Simulation summary

Q: What does DFT-PBEsol give for CdIn<sub>2</sub>SiN<sub>4</sub> [I-42m, tetragonal] (under 10 GPa pressure)?
A: The lowest zone-center optical phonon frequency (negative if imaginary) is 114.8 cm⁻¹.

Task: estimate the DFT-r2SCAN result for Li2SOH2 [Pmn21].
Answer: volume 11.0 Å^3/atom

Task: estimate the PBEsol+DMFT result for RuNiCu [P3m1, trigonal].
Answer: largest persistent d-electron local moment in the paramagnet 0.196 Bohr magnetons, instantaneous d-shell moment (maximum over sites) 1.563 Bohr magnetons and m*/m<sub>band</sub> 1.465

Task: estimate the LDA+U result for Gd<sub>2</sub>MnNi<sub>2</sub> [Immm, orthorhombic].
Answer: magnetization M 2.38 Bohr magnetons per atom

Task: estimate the DFT-PBEsol result for GaAl<sub>2</sub>N<sub>3</sub> [Immm, orthorhombic].
Answer: lowest zone-center optical phonon frequency (negative if imaginary) 192.0 cm⁻¹, direction-averaged lattice contribution to the thermal conductivity at room temperature 25.37 W m⁻¹ K⁻¹ and directionally averaged lattice thermal conductivity at room temperature without isotope scattering 25.55 W m⁻¹ K⁻¹

Task: estimate the PET-OMAD-S (machine-learned potential) result for K<sub>2</sub>AuBi [Cmcm, orthorhombic].
Answer: K<sub>0</sub> 16 GPa

Task: estimate the DFT-HSE06 result for AlGa<sub>2</sub>B<sub>6</sub> [R-3m, rhombohedral].
Answer: volume 9.0 Å^3/atom

Task: estimate the DFT (LDA) result for ordered GaP<sub>0.5</sub>Sb<sub>0.5</sub> [I-42d, tetragonal] (remark: doubtful: it includes the strain energy of another functional's geometry).
Answer: enthalpy of formation -0.23 eV/atom

Task: estimate the TASK result for ordered AlP<sub>0.8</sub>Sb<sub>0.2</sub> [R3m, rhombohedral] (in the unit cell of Al<sub>5</sub>As<sub>4</sub>Sb).
Answer: computed band-gap energy 1.09 eV

Q: What does HISS+SOC give for LaPtGa2Al [Imm2]?
A: The computed band-gap energy is 0.00 eV.

Q: What does DFT-HSE06 give for LiICl [P1]?
A: The volume is 32.2 Å^3/atom.

Q: What does DFT-r2SCAN give for Ta6RuCo [Pm-3]?
A: The bulk resistivity at room temperature is 28.4 μΩ-cm.

Q: What does N12-SX give for La3AlC [Pm-3m]?
A: The computed band-gap energy is 0.00 eV.

Q: What does DFT-HSE06 give for Zr2AuAg [I4/mmm] (on the lattice of Zr2AuZn)?
A: The computed band-gap energy is 0.00 eV.

Task: estimate the LDA (VWN) result for CdHe<sub>2</sub>TiF<sub>6</sub> [Fm-3m, cubic] (remark: doubtful).
Answer: electron effective mass m* 7.06 m₀

Q: What does PET-MAD-S 1.6 (machine-learned potential) give for Ba<sub>2</sub>Au<sub>3</sub>Ga [Pmm2, orthorhombic]?
A: The K<sub>0</sub> is 50 GPa.